Relaxed structures from a DFT study of the aqueous equilibrium [Co(C3H2O4)(H2O)4]⁺ ⇌ [Co(C3H2O4)(OH)(H2O)3] + H⁺; ligand, in any protonation state: malonate

They can include metastable forms and fragments. Learned potentials proposed many of the starting structures.

A dissolved species (3 C, 1 Co, 9 H and 8 O atoms, singlet), relaxed in B3LYP-D4 in a continuum of water:
21
pbc="F F F"
Co -0.696 0.352 0.066
O 0.197 -0.924 1.095
C 1.404 -1.35 0.887
O 1.895 -2.239 1.59
C 2.226 -0.704 -0.216
C 1.508 -0.427 -1.525
O 0.299 0.037 -1.487
O 2.084 -0.618 -2.601
H 3.119 -1.308 -0.408
H 2.558 0.275 0.172
O -1.9 0.646 1.596
O -1.966 -1.066 -0.576
O 0.356 1.766 0.61
O -1.768 1.663 -0.943
H -1.648 1.548 -1.902
H -1.599 -1.495 -1.369
H -1.672 0.038 2.322
H 0.83 1.499 1.412
H -1.42 2.551 -0.746
H -1.733 1.538 1.951
H -2.076 -1.782 0.072

A dissolved species (3 C, 1 Co, 11 H and 9 O atoms, singlet), relaxed in B3LYP-D4 in a continuum of water:
24
pbc="F F F"
Co -0.484 -0.592 -1.007
O -0.59 0.717 0.348
C 0.391 1.479 0.704
O 1.3 1.856 -0.061
C 0.424 1.812 2.171
C 1.062 0.657 2.982
O 1.281 0.883 4.192
O 1.319 -0.438 2.392
H -0.597 1.956 2.555
H 1.001 2.729 2.349
O -1.841 0.158 -2.008
O -1.797 -1.599 0.027
O 0.835 0.334 -2.039
O 0.933 -1.485 0.04
O -0.464 -2.069 -2.294
H 0.425 -2.251 -2.647
H -2.672 -1.403 -0.356
H -2.08 0.997 -1.587
H 0.369 0.788 -2.764
H -1.831 -1.25 0.936
H 1.153 1.062 -1.4
H -1.01 -1.836 -3.066
H 1.079 -1.039 0.942
H 1.794 -1.468 -0.41

A dissolved species (3 C, 1 Co, 9 H and 8 O atoms, singlet), relaxed in B3LYP-D4 in a continuum of water:
21
pbc="F F F"
Co 0.363 0.384 -0.509
O -0.456 0.916 1.087
C -0.972 0.12 1.969
O -1.486 0.563 3.003
C -0.912 -1.378 1.729
C -1.165 -1.848 0.307
O -0.624 -1.193 -0.673
O -1.848 -2.857 0.098
H -1.601 -1.886 2.412
H 0.113 -1.696 1.988
O 1.381 2.072 -0.477
O -1.104 1.331 -1.504
O 1.795 -0.416 0.333
O 1.182 0.009 -2.259
H 1.06 2.639 0.246
H 2.308 1.874 -0.253
H -1.768 1.682 -0.885
H -0.775 2.105 -1.994
H 1.729 -1.374 0.203
H 2.078 -0.342 -2.103
H 0.704 -0.704 -2.718

A dissolved species (3 C, 1 Co, 9 H and 8 O atoms, singlet), relaxed in B3LYP-D4 in a continuum of water:
21
pbc="F F F"
Co -0.152 0.404 0.522
O -1.183 -0.561 -0.702
C -0.738 -1.119 -1.783
O -1.495 -1.75 -2.531
C 0.728 -0.962 -2.145
C 1.732 -1.038 -1.008
O 1.441 -0.486 0.127
O 2.821 -1.598 -1.182
H 0.835 0.044 -2.588
H 0.994 -1.694 -2.915
O -1.766 1.371 1.105
O -0.544 -1.031 1.875
O 0.857 1.397 1.892
O 0.137 1.753 -0.703
H -2.579 0.859 0.95
H -1.829 2.149 0.519
H -1.063 -1.744 1.463
H -1.084 -0.719 2.621
H 1.628 0.889 2.201
H 0.335 1.602 2.687
H 0.926 2.232 -0.406

A dissolved species (3 C, 1 Co, 9 H and 8 O atoms, singlet), relaxed in B3LYP-D4 in a continuum of water:
21
pbc="F F F"
Co -0.644 0.347 0.292
O 0.617 1.028 -0.91
C 1.731 0.454 -1.239
O 2.502 0.977 -2.051
C 2.097 -0.866 -0.581
C 0.971 -1.868 -0.396
O -0.179 -1.442 0.029
O 1.163 -3.068 -0.613
H 2.467 -0.619 0.429
H 2.919 -1.334 -1.133
O 0.438 0.588 1.767
O -1.289 2.191 0.551
O -1.934 0.186 -1.237
O -2.096 -0.255 1.481
H 0.721 -0.283 2.083
H -0.866 2.788 -0.093
H -0.99 2.509 1.422
H -1.663 0.752 -1.981
H -1.917 -0.72 -1.591
H -1.782 -0.155 2.398
H -2.265 -1.208 1.373

A dissolved species (3 C, 1 Co, 11 H and 9 O atoms, singlet), relaxed in B3LYP-D4 in a continuum of water:
24
pbc="F F F"
Co -0.536 0.921 0.579
O 2.255 -1.324 -0.849
C 1.825 -1.992 -1.841
O 2.552 -2.593 -2.661
C 0.298 -2.081 -2.078
C -0.46 -1.481 -0.925
O -0.554 -0.195 -0.952
O -0.878 -2.199 0.008
H 0.079 -1.534 -3.007
H 0.024 -3.136 -2.217
O 0.313 2.267 -0.552
O 1.272 0.24 0.977
O -2.15 1.717 0.166
O -1.409 -0.381 1.679
O -0.426 2.077 2.153
H 0.36 2.652 2.174
H 1.326 -0.249 1.814
H -2.851 1.073 0.347
H -1.285 -1.253 1.159
H 1.096 2.678 -0.144
H -1.196 2.674 2.115
H -0.957 -0.485 2.534
H -0.31 2.993 -0.734
H 1.614 -0.391 0.255

A dissolved species (3 C, 1 Co, 9 H and 8 O atoms, singlet), relaxed in B3LYP-D4 in a continuum of water:
21
pbc="F F F"
Co 0.387 -0.531 0.372
O 0.056 -0.327 -1.457
C -0.74 0.544 -1.989
O -0.901 0.597 -3.214
C -1.506 1.489 -1.08
C -0.755 2.043 0.117
O 0.003 1.245 0.804
O -0.895 3.226 0.446
H -2.359 0.914 -0.679
H -1.913 2.316 -1.672
O 2.288 0.049 0.074
O 0.89 -0.864 2.247
O -1.309 -1.155 0.744
O 0.94 -2.379 -0.03
H -1.792 -0.457 1.21
H 2.34 0.765 -0.582
H 0.44 -3.018 0.508
H 1.182 -0.049 2.693
H 2.839 -0.668 -0.284
H 0.714 -2.589 -0.954
H 0.091 -1.151 2.725

A dissolved species (3 C, 1 Co, 9 H and 8 O atoms, singlet), relaxed in B3LYP-D4 in a continuum of water:
21
pbc="F F F"
Co 0.079 0.111 0.671
O 0.832 -0.953 -0.666
C 0.348 -1.124 -1.856
O 0.924 -1.845 -2.678
C -0.962 -0.449 -2.219
C -1.164 0.969 -1.716
O -0.782 1.272 -0.516
O -1.711 1.809 -2.441
H -1.761 -1.059 -1.762
H -1.099 -0.476 -3.305
O -0.593 1.237 2.145
O 1.03 -1.031 1.964
O -1.446 -0.916 0.84
O 1.683 1.313 0.597
H 0.021 1.324 2.895
H -1.38 0.783 2.497
H 1.636 -1.63 1.493
H 1.584 -0.534 2.591
H -1.176 -1.75 1.254
H 1.495 2.081 0.031
H 2.442 0.868 0.182

A dissolved species (3 C, 1 Co, 9 H and 8 O atoms, quintet), relaxed in B3LYP-D4 in a continuum of water:
21
pbc="F F F"
Co 0.009 0.588 0.112
O 1.4 -0.751 0.512
C 1.189 -2.012 0.712
O 2.112 -2.805 0.937
C -0.253 -2.506 0.704
C -1.108 -2.044 -0.47
O -1.099 -0.784 -0.771
O -1.807 -2.859 -1.084
H -0.269 -3.599 0.765
H -0.728 -2.104 1.617
O 1.489 2.077 0.511
O -0.819 0.788 1.712
O -1.238 2.18 -0.679
O 0.916 0.781 -1.851
H 1.956 1.936 1.351
H 1.127 2.977 0.562
H -0.932 1.694 2.046
H -2.155 2.115 -0.366
H -1.299 2.189 -1.649
H 0.349 0.451 -2.567
H 1.16 1.686 -2.105

A dissolved species (3 C, 1 Co, 7 H and 7 O atoms, quintet), relaxed in B3LYP-D4 in a continuum of water:
18
pbc="F F F"
Co -0.758 0.216 -0.161
O 0.21 -1.391 -0.738
C 1.301 -1.861 -0.217
O 1.79 -2.935 -0.58
C 1.963 -1.058 0.896
C 2.011 0.446 0.68
O 0.897 1.045 0.364
O 3.058 1.074 0.836
H 2.972 -1.442 1.078
H 1.359 -1.23 1.806
O -1.875 -0.47 1.059
O -1.499 2.184 -0.115
O -1.456 0.229 -2.077
H -2.429 0.164 1.547
H -1.311 2.672 0.705
H -2.451 2.292 -0.279
H -1.502 -0.634 -2.523
H -2.281 0.701 -2.281

A dissolved species (3 C, 1 Co, 9 H and 8 O atoms, quintet), relaxed in B3LYP-D4 in a continuum of water:
21
pbc="F F F"
Co 0.043 0.383 0.774
O -0.129 -1.593 0.743
C -0.161 -2.394 -0.268
O -0.212 -3.624 -0.134
C -0.105 -1.796 -1.669
C -0.878 -0.505 -1.897
O -0.755 0.439 -1.02
O -1.567 -0.369 -2.915
H -0.418 -2.549 -2.401
H 0.958 -1.563 -1.861
O -0.207 2.531 0.57
O 1.933 0.39 -0.297
O -1.872 0.4 1.666
O 0.968 0.618 2.313
H 1.866 0.847 -1.152
H -2.073 1.213 2.158
H 1.718 1.234 2.361
H 0.537 3.044 0.926
H 2.644 0.845 0.183
H -2.02 -0.331 2.289
H -0.27 2.781 -0.367

A dissolved species (3 C, 1 Co, 9 H and 8 O atoms, quintet), relaxed in B3LYP-D4 in a continuum of water:
21
pbc="F F F"
Co 0.748 -0.168 -0.476
O -1.168 0.279 -0.497
C -2.027 0.263 0.471
O -3.241 0.394 0.273
C -1.501 0.125 1.892
C -0.446 -0.949 2.134
O 0.46 -1.135 1.236
O -0.471 -1.595 3.191
H -1.02 1.088 2.141
H -2.337 -0.021 2.584
O 0.642 0.827 -2.396
O 0.994 1.741 0.5
O 0.367 -2.009 -1.443
O 2.547 -0.318 -0.642
H -0.271 0.858 -2.726
H 1.158 0.389 -3.093
H 0.881 2.481 -0.119
H 1.883 1.855 0.875
H -0.08 -2.643 -0.857
H -0.202 -1.932 -2.227
H 3.085 0.471 -0.82

A dissolved species (3 C, 1 Co, 9 H and 8 O atoms, quintet), relaxed in B3LYP-D4 in a continuum of water:
21
pbc="F F F"
Co 0.783 -0.192 -0.455
O -1.12 0.31 -0.489
C -1.989 0.295 0.471
O -3.199 0.444 0.262
C -1.476 0.134 1.895
C -0.452 -0.97 2.134
O 0.448 -1.178 1.235
O -0.497 -1.621 3.187
H -0.972 1.082 2.156
H -2.32 0.005 2.581
O 0.733 0.793 -2.382
O 1.065 1.716 0.542
O 0.372 -2.018 -1.437
O 2.583 -0.343 -0.569
H -0.185 0.928 -2.671
H 1.156 0.283 -3.091
H 0.346 2.337 0.338
H 1.879 2.162 0.258
H -0.101 -2.642 -0.861
H -0.178 -1.927 -2.233
H 3.126 0.404 -0.869

A dissolved species (3 C, 1 Co, 9 H and 8 O atoms, quintet), relaxed in B3LYP-D4 in a continuum of water:
21
pbc="F F F"
Co 0.746 -0.166 -0.476
O -1.175 0.271 -0.506
C -2.032 0.265 0.463
O -3.246 0.4 0.265
C -1.505 0.13 1.884
C -0.457 -0.95 2.128
O 0.456 -1.133 1.236
O -0.492 -1.605 3.18
H -1.017 1.09 2.128
H -2.341 -0.009 2.578
O 0.645 0.841 -2.389
O 0.99 1.744 0.489
O 0.36 -2.005 -1.449
O 2.544 -0.328 -0.64
H -0.27 0.885 -2.712
H 1.15 0.402 -3.093
H 1.049 2.463 -0.161
H 1.811 1.799 1.006
H -0.098 -2.635 -0.868
H -0.203 -1.917 -2.236
H 3.085 0.457 -0.829

A dissolved species with 12 outer waters (3 C, 1 Co, 33 H and 20 O atoms, singlet), relaxed in B3LYP-D4 in a continuum of water:
57
pbc="F F F"
Co -0.517 0.357 -0.39
O -1.214 -0.596 -1.862
C -0.531 -1.058 -2.853
O -1.096 -1.589 -3.823
C 0.979 -0.93 -2.845
C 1.659 -1.066 -1.499
O 1.107 -0.594 -0.447
O 2.775 -1.628 -1.432
H 1.212 0.082 -3.216
H 1.408 -1.646 -3.554
O -2.223 1.272 -0.241
O -1.213 -1.067 0.838
O 0.087 1.341 1.186
O 0.21 1.668 -1.498
H -2.724 1.323 -1.111
H -2.111 2.203 0.081
H -1.984 -1.535 0.418
H -1.561 -0.635 1.658
H 1.051 1.175 1.42
H -0.472 1.103 1.973
H -0.294 2.483 -1.357
O -1.737 0.505 2.967
H -2.539 1.049 2.986
H -1.451 0.381 3.913
O -3.192 -2.122 -0.664
H -2.754 -1.594 -1.363
H -4.041 -1.68 -0.509
O -3.671 1.453 -2.446
H -3.319 2.124 -3.05
H -3.698 0.616 -2.98
O -0.703 0.135 5.415
H 0.215 0.058 5.043
H -0.693 0.935 5.962
O -3.743 -0.852 -3.922
H -4.284 -1.53 -3.489
H -2.816 -1.196 -3.876
O 4.044 -2.75 -3.619
H 4.917 -3.009 -3.29
H 3.593 -2.347 -2.84
O 2.743 2.181 -0.861
H 1.783 2.013 -1.104
H 2.868 3.137 -0.955
O 1.025 -2.219 2.348
H 1.876 -2.079 1.876
H 0.334 -1.894 1.739
O 1.664 -0.25 4.163
H 1.396 -0.968 3.537
H 1.951 0.472 3.579
O 2.682 1.125 1.655
H 3.019 0.209 1.525
H 2.839 1.572 0.785
O 3.467 -1.522 1.194
H 4.322 -1.927 1.398
H 3.335 -1.613 0.215
O -1.435 3.69 0.7
H -1.865 4.058 1.487
H -0.676 3.177 1.04
